Calculated properties

## Na4Li3Mo3O12Cl (P-43n)
DFT (r2SCAN) results
remark: without LO-TO splitting
top zone-centre optical mode: 924 cm^-1